First-principles data

With HISS, we obtain for Si on C's site next to a vacancy of C in 4H-SiC (P63mc) (on the hexagonal site of C and the quasi-cubic site of C, net spin 0 μB at charge 0 and 1 μB at charge -1) (remark: such values missed their lab check) a relaxation energy in charge state 0, from the equilibrium geometry of charge state -1 of 0.58 eV, a HR factor, q = 0, starting at the q = -1 geometry of 13, an effective vibrational energy ħΩ of the charge 0 state along the 0/-1 configuration coordinate of 40 meV, a relaxation energy in charge state -1, from the equilibrium geometry of charge state 0 of 0.55 eV, a HR factor, q = -1, starting at the q = 0 geometry of 13 and an effective vibrational energy ħΩ of the charge -1 state along the 0/-1 configuration coordinate of 39 meV.

With DD-r2SCAN, we obtain for the Oᵢ–Oᵢ pair in ZnGaInO₄ (No. 10) (with its cations ordered, net spin 1 μB at charge +1 and 0 μB at charge 0) (remark: one charge is never the lowest (negative U); the pair isn't bound at some charges; such values missed their lab check) a relaxation energy in charge state +1, from the equilibrium geometry of charge state 0 of 1.22 eV and a relaxation energy in charge state 0, from the equilibrium geometry of charge state +1 of 1.92 eV.

Calculations on O on Si's site in diamond cubic Si (Fd-3m) (net spin 1 μB at charge +1 and 0 μB at charge 0) with HISS (remark: it has rearranged away from the named sites; a lower electronic state was found; such values missed their lab check) yield a relaxation energy in charge state 0, from the equilibrium geometry of charge state +1 of 0.36 eV.

With r2SCAN meta-GGA, we obtain for Al on Ga's site next to a vacancy of O in beta-Ga2O3 (C2/m) (on the Ga site with 6 O neighbours at a mean 2.00 Å and the O site with 4 Ga neighbours at a mean 2.01 Å, net spin 0 μB at charge +2 and 1 μB at charge +1, in a metastable form at charge +1) (remark: one charge is never the lowest (negative U); it has rearranged away from the named sites; the pair isn't bound at some charges; from an extrapolated curve; such values missed their lab check) a relaxation energy in charge state +1, from the equilibrium geometry of charge state +2 of 0.70 eV and a HR factor, q = +1, starting at the q = +2 geometry of 26.

Calculations on the Re_Al defect in alpha-Al₂O₃ (net spin 2 μB at charge +2 and 3 μB at charge +1) with HISS (remark: such values missed their lab check) yield a relaxation energy in charge state +2, from the equilibrium geometry of charge state +1 of 1.18 eV, a HR factor, q = +2, starting at the q = +1 geometry of 14, an effective vibrational energy ħΩ of the charge +2 state along the +2/+1 configuration coordinate of 78 meV, a relaxation energy in charge state +1, from the equilibrium geometry of charge state +2 of 1.29 eV, a HR factor, q = +1, starting at the q = +2 geometry of 15 and an effective vibrational energy ħΩ of the charge +1 state along the +2/+1 configuration coordinate of 79 meV.

With HISS, we obtain for the Va_Hf–W_Hf pair in monoclinic HfO₂ (net spin 1 μB at charge +1 and 0 μB at charge 0, in a metastable form at charge 0) (remark: one charge is never the lowest (negative U); such values missed their lab check) a relaxation energy in charge state +1, from the equilibrium geometry of charge state 0 of 1.69 eV, a HR factor, q = +1, starting at the q = 0 geometry of 49, an effective vibrational energy ħΩ of the charge +1 state along the +1/0 configuration coordinate of 31 meV, a relaxation energy in charge state 0, from the equilibrium geometry of charge state +1 of 1.73 eV, a HR factor, q = 0, starting at the q = +1 geometry of 49 and an effective vibrational energy ħΩ of the charge 0 state along the +1/0 configuration coordinate of 31 meV.

Calculations on the Va_In–Mg_In pair in bixbyite In₂O₃ (No. 206) (on the In site with 6 O neighbours at a mean 2.18 Å and the In site with 6 O neighbours at a mean 2.19 Å, net spin 4 μB at charge +2 and 3 μB at charge +1) with DD-r2SCAN (remark: the same atoms are lower as another defect; such values missed their lab check) yield a relaxation energy in charge state +2, from the equilibrium geometry of charge state +1 of 1.03 eV, a HR factor, q = +2, starting at the q = +1 geometry of 33, an effective vibrational energy ħΩ of the charge +2 state along the +2/+1 configuration coordinate of 27 meV, a relaxation energy in charge state +1, from the equilibrium geometry of charge state +2 of 1.15 eV, a HR factor, q = +1, starting at the q = +2 geometry of 34 and an effective vibrational energy ħΩ of the charge +1 state along the +2/+1 configuration coordinate of 30 meV.

With HISS, we obtain for the Sb_Y defect in cubic Y₂O₃ (on the Y site with 6 O neighbours at a mean 2.28 Å, net spin 1 μB at charge -1 and 0 μB at charge -2) (remark: one charge is never the lowest (negative U); such values missed their lab check) a relaxation energy in charge state -1, from the equilibrium geometry of charge state -2 of 1.12 eV, a HR factor, q = -1, starting at the q = -2 geometry of 37, an effective vibrational energy ħΩ of the charge -1 state along the -1/-2 configuration coordinate of 25 meV, a relaxation energy in charge state -2, from the equilibrium geometry of charge state -1 of 1.24 eV, a HR factor, q = -2, starting at the q = -1 geometry of 38 and an effective vibrational energy ħΩ of the charge -2 state along the -1/-2 configuration coordinate of 28 meV.

Calculations on the Va_Al–S_N pair in wurtzite AlN (No. 186) (net spin 3 μB at charge +1 and 2 μB at charge 0) with HISS (remark: the spin is unsure; such values missed their lab check) yield a relaxation energy in charge state +1, from the equilibrium geometry of charge state 0 of 0.90 eV, a HR factor, q = +1, starting at the q = 0 geometry of 13, an effective vibrational energy ħΩ of the charge +1 state along the +1/0 configuration coordinate of 63 meV, a relaxation energy in charge state 0, from the equilibrium geometry of charge state +1 of 0.88 eV, a HR factor, q = 0, starting at the q = +1 geometry of 12 and an effective vibrational energy ħΩ of the charge 0 state along the +1/0 configuration coordinate of 66 meV.

With HSE06 hybrid DFT, we obtain for the Taᵢ defect in beta-Si₃N₄ (No. 176) (net spin 2 μB at charge +3 and 3 μB at charge +2) (remark: such values missed their lab check) a relaxation energy in charge state +3, from the equilibrium geometry of charge state +2 of 0.47 eV, a HR factor, q = +3, starting at the q = +2 geometry of 5.1, an effective vibrational energy ħΩ of the charge +3 state along the +3/+2 configuration coordinate of 74 meV, a relaxation energy in charge state +2, from the equilibrium geometry of charge state +3 of 0.47 eV, a HR factor, q = +2, starting at the q = +3 geometry of 5.1 and an effective vibrational energy ħΩ of the charge +2 state along the +3/+2 configuration coordinate of 73 meV.

Calculations on the Li_Ga–Al_Ga pair in wurtzite GaN (net spin 1 μB at charge -1 and 0 μB at charge -2) with r2SCAN meta-GGA (remark: from an extrapolated curve; such values missed their lab check) yield a relaxation energy in charge state -1, from the equilibrium geometry of charge state -2 of 0.38 eV and a HR factor, q = -1, starting at the q = -2 geometry of 9.3.

With HSE06 hybrid DFT, we obtain for the W_Ti defect in antiferrodistortive TiSrO₃ (net spin 0 μB at charge +2 and 1 μB at charge +1) (remark: depends on the cell's size; may include a distortion of the host itself; from an extrapolated curve; such values missed their lab check) a relaxation energy in charge state +1, from the equilibrium geometry of charge state +2 of 0.56 eV and a HR factor, q = +1, starting at the q = +2 geometry of 9.9.

Calculations on the Ir_Ga defect in zinc blende GaAs (No. 216) (net spin 0 μB at charge +2 and 1 μB at charge +1) with DD-r2SCAN (remark: such values missed their lab check) yield a relaxation energy in charge state +2, from the equilibrium geometry of charge state +1 of 0.14 eV, a HR factor, q = +2, starting at the q = +1 geometry of 9.4, an effective vibrational energy ħΩ of the charge +2 state along the +2/+1 configuration coordinate of 13 meV, a relaxation energy in charge state +1, from the equilibrium geometry of charge state +2 of 0.15 eV, a HR factor, q = +1, starting at the q = +2 geometry of 9.7 and an effective vibrational energy ħΩ of the charge +1 state along the +2/+1 configuration coordinate of 14 meV.

Calculations on Rh on Hf's site in HfZrO4 (Pc) (net spin 1 μB at charge 0 and 0 μB at charge -1) with r2SCAN meta-GGA (remark: such values missed their lab check) yield a relaxation energy in charge state 0, from the equilibrium geometry of charge state -1 of 0.80 eV, a HR factor, q = 0, starting at the q = -1 geometry of 16, an effective vibrational energy ħΩ of the charge 0 state along the 0/-1 configuration coordinate of 40 meV, a relaxation energy in charge state -1, from the equilibrium geometry of charge state 0 of 0.84 eV, a HR factor, q = -1, starting at the q = 0 geometry of 18 and an effective vibrational energy ħΩ of the charge -1 state along the 0/-1 configuration coordinate of 38 meV.

Calculations on the Naᵢ–Ge_Si pair in low quartz (SiO₂) (net spin 1 μB at charge 0 and 0 μB at charge -1, in a metastable form at charge -1) with HSE06 hybrid DFT (remark: one charge is never the lowest (negative U); such values missed their lab check) yield a relaxation energy in charge state 0, from the equilibrium geometry of charge state -1 of 1.83 eV, a HR factor, q = 0, starting at the q = -1 geometry of 43, an effective vibrational energy ħΩ of the charge 0 state along the 0/-1 configuration coordinate of 38 meV, a relaxation energy in charge state -1, from the equilibrium geometry of charge state 0 of 1.82 eV, a HR factor, q = -1, starting at the q = 0 geometry of 47 and an effective vibrational energy ħΩ of the charge -1 state along the 0/-1 configuration coordinate of 33 meV.

With DD-r2SCAN, we obtain for the Sc_Ti defect in anatase TiO₂ (No. 141) (net spin 0 μB at charge +1 and 1 μB at charge 0) (remark: the same atoms are lower as another defect; the spin is unsure; may be a broken-symmetry spin state; from an extrapolated curve; such values missed their lab check) a relaxation energy in charge state +1, from the equilibrium geometry of charge state 0 of 1.19 eV and a HR factor, q = +1, starting at the q = 0 geometry of 27.